Computed values

compound & case & method & remark & result \\
\hline
3C-SiC & lithium substituting for carbon (LiC), charge +3, Li relaxed off the site, like an interstitial beside a vacancy, no free-carrier scattering, 1e20 defects/cm³ & HSE06 (partly with r²SCAN force constants) + T-matrix and Boltzmann transport & the same calculation in r2SCAN missed its lab check on dopants that give free carriers; from a small supercell, whose images affect the defect strongly & mean phonon-defect scattering rate at 2 THz (mass perturbation only) 0.0021 ns⁻¹; mean phonon-defect scattering rate at 3 THz (mass perturbation only) 0.011 ns⁻¹; mean phonon-defect scattering rate at 4 THz (mass perturbation only) 0.035 ns⁻¹; mean phonon-defect scattering rate at 6 THz (mass perturbation only) 0.19 ns⁻¹; mean phonon-defect scattering rate at 8 THz (mass perturbation only) 0.78 ns⁻¹; mean phonon-defect scattering rate at 12 THz (mass perturbation only) 1.5 ns⁻¹ \\
dissociative ionization of gaseous HNiPr₂ by electron impact to give rearranged (CH₃)₂CHNHCH(CH₂)CH₃⁺, neutral H and 2 outgoing electrons & parent molecule: diisopropylamine & PBE0-D3(BJ)//ωB97X-D3(BJ) & - & thermochemical threshold Eth(0 K) 8.46 eV \\
Si₃N₄ glass & reaction Si-N + H2S → Si-SH + H-N of one molecule with one Si-N bond, lowest found in a search over such bonds & rev-vdW-DF2 on r²SCAN+rVV10 geometries & barely checked against measurements; a learned potential made the glass; probably about 0.2 eV too low, to judge by coupled cluster on molecules; the molecule may have easier ways to react & ETS (vs. free gas + empty glass) 3.32 eV \\
polar orthorhombic ZrO₂ & silicon substituting for zirconium (SiZr), with the pure elements as reservoirs & rev-vdW-DF2 with HSE06 band edges & not checked against measurements & energy of defect formation with the Fermi level at the gap centre 4.34 eV; lowest-formation-energy charge state at midgap 0.00 e \\